rhombohedral InAsTe₃ in R3m, no. 160; the study of doping limits (r2SCAN+rVV10, against HSE06's band edges); n-type Fermi-level limit below E_C 0.329 eV
tetragonal Ti₅In₃ in P4/mmm, no. 123; r²SCAN (remark: the magnetic order is undecided); total magnetic moment per atom 0.00 μB per atom
Co2TiIn in Fm-3m; r²SCAN; density 8.29 g cm⁻³; formation energy ΔE_cp relative to the most competing phases -25 meV per atom; cohesion energy 4.38 eV/atom; density of states at the Fermi level 0.29 per eV per atom
tetragonal Sr₂LaFe₂O₇ in I4/mmm, no. 139; r2SCAN+U (remark: the magnetic order is undecided); highest magnetic moment on any atom 3.73 μB; J_s 0.69 T; absolute spin polarisation at the Fermi level 100 %; energy of the lowest non-ferromagnetic order relative to the ferromagnetic state 0.0 meV per magnetic atom
(210)-oriented barite-type BaCrO₄ surface; r²SCAN; E_ad of H₂O on a metal(loid) cation -0.67 eV; E_ad of NH₃ on a metal(loid) cation -0.67 eV; relative energy of adsorption ΔE_ad(H₂O) − ΔE_ad(NH₃) at a surface metal or metalloid ion 0.01 eV
monoclinic Y₄NiRh₃ in Pm, no. 6; r²SCAN; average volume per atom 20.9 Å³ per atom
monoclinic LiCdGe in P2₁/c, no. 14; r²SCAN; total magnetic moment per atom 0.00 μB per atom
(11-22)-oriented hexagonal Zr₄Zn₃ surface in P6/mmm, no. 191; r²SCAN; E_surf 1.79 J m⁻²